First-principles data

SrHOBr [P6_3mc] by GGA-PBEsol → volume 19 Å³/atom
KRb2Nb3O9 [P3m1] by PET-MAD-S 1.6 (machine-learned potential) → bulk modulus 95 GPa
Pt2Ni4Al3Ge3 [I4/mmm] by r²SCAN → theoretical band gap 0.0 eV
W4NiGaC2 [P-6m2] by r²SCAN+rVV10 → volume 13 Å³/atom
LiCdTeI [R3m], keeping the LiMgTeI lattice by DD-RSH-CAM → theoretical band gap 2.9 eV
YPdZnGe2 [I-4m2] by HSE → elastic constant C33 193.2 GPa, elastic constant C44 63.31 GPa, Poisson's ratio (Hill average) 0.277, longitudinal speed of sound in a polycrystal 4.914 km/s, transverse speed of sound in a polycrystal 2.728 km/s, elastic Debye temperature 345.1 K
Tl2CuSbS4 [I-42m] by MS-B86bl → density of states within about 0.2 eV of the Fermi level 0.126 states/eV per atom
Te2Se [P6_3mc] by rVV10 → volume 32 Å³/atom
Mg2Be3STe4 [R3m] by HSEsol → theoretical smallest direct gap 2.054 eV
W5Ti3 [P-4m2] by PET-MAD-S 1.6 (machine-learned potential) → elastic constant C44 72.81 GPa, Poisson's ratio (Hill average) 0.303, longitudinal speed of sound in a polycrystal 4.908 km/s, transverse speed of sound in a polycrystal 2.610 km/s, elastic Debye temperature 343.2 K
NaSnIrH6 [P3m1] by r²SCAN → volume 11 Å³/atom
Mg4LaY [F-43m] by r²SCAN → volume 27 Å³/atom
CuAl2AsSe2 [I-4m2] by TASK → mean electron effective mass 0.32 m_e
LaGd2In3 [P4/mmm] by GGA-PBEsol → theoretical band gap 0.0 eV
CsRb3Au2HCl [Pm] by r²SCAN (remark: doubtful) → hole mass (harmonic mean over directions) 1.173 m_e
SrAg2SnGe [Imm2] by r²SCAN+SOC → density of states within about 0.2 eV of the Fermi level 0.262 states/eV per atom
Hf2TiN2 [R-3m] by DFT-LDA (remark: doubtful: the average over energy may be far from the value at the Fermi level itself, and can even change the other way) → density of states within about 0.2 eV of the Fermi level 0.529 states/eV per atom
GaAlIn2SbAs3 [Pmm2] by r²SCAN+D3(BJ) (remark: doubtful) → hole mass (harmonic mean over directions) 0.105 m_e
CdInSbSe [R3m], keeping the CdGaSbSe lattice by HSE → theoretical smallest direct gap 0.536 eV
Rh5Ni [P4/mmm] by BEEF-vdW → formation energy 0.0 eV/atom
Cd3In3P3Se2S [Cm], under an applied pressure of 1.5 GPa by SevenNet-l3i5 (machine-learned potential) → volume 27 Å³/atom
AuNi5Sn2 [I4/mmm] by GGA-PBEsol → lowest optical phonon at the zone centre (negative if imaginary) 53.37 cm⁻¹, resistivity from phonons at 300 K (in the basal plane) 19.02 μΩ cm, resistivity from phonons at 300 K (along c) 28.86 μΩ cm, electron-phonon coupling constant λ 0.186, electrons' mean free path at 300 K 8.551 nm
In3Ga4P6As [R3m] by HLE16 → hole mass (harmonic mean over directions) 0.260 m_e
ScAgCuIn [F-43m], under biaxial strain of -1% in the (001) plane by HSE (remark: without LO-TO splitting) → highest zone-center phonon frequency 216 cm-1
HfTi2Al4 [I4/mmm] by HSE (remark: without LO-TO splitting) → highest zone-center phonon frequency 422 cm-1
CaLaAg2As2 [P-3m1], keeping the CaLaPd2As2 lattice by r²SCAN → mean distance to the nearest neighbour 2.724 Å, mean distance from the Ag site to its 3 nearest neighbours 2.491 Å
CaGa2S2Se2 [Cccm] by r²SCAN → mean electron effective mass 0.44 m_e
GaAgTe4 [P2/m], under an applied pressure of 1 GPa by GGA-PBEsol → density of states within about 0.2 eV of the Fermi level 0.478 states/eV per atom
Fr2ZnF4 [I4/mmm] by HSEsol+SOC → elastic Debye temperature 175.2 K
NaS [Cmce] by HSE06+BSE → binding energy of the lowest direct exciton 1.299 eV
LaNiZn4 [P-6m2] by MACE-MPA-0 (machine-learned potential) → volume 17 Å³/atom
AuSb [P6_3/mmc] by GGA-PBEsol → density of states within about 0.2 eV of the Fermi level 0.383 states/eV per atom, mean Fermi velocity 8.662 10⁵ m/s, Drude plasma energy (mean over directions) 8.022 eV, Drude plasma energy (in the basal plane) 7.852 eV, Drude plasma energy (along c) 8.351 eV, resistivity times mean free path, ρλ (mean over directions) 9.270 10⁻¹⁶ Ω m²